{"formula": "VTi2Si3", "sg": "Amm2, No. 38", "case": "(100) plane strained biaxially by +1.6%", "xc": "WC", "computed VBM–CBM gap [eV]": 0.00}
{"formula": "1T-niobium(IV) telluride", "xc": "HSE06+D3(BJ)", "D(E) averaged from about 0.2 eV below to about 0.2 eV above E_F [states/eV per atom]": 0.489, "mean carrier speed at the Fermi energy [10⁵ m/s]": 5.929}
{"formula": "GaTa3", "sg": "Pm-3n, No. 223", "xc": "HSE", "remark": "doubtful: it includes the strain energy of another functional's geometry", "formation enthalpy [eV per atom]": -0.15}
{"formula": "LiHTe", "sg": "Ama2, No. 40", "xc": "PBE0", "computed min. direct gap [eV]": 3.716}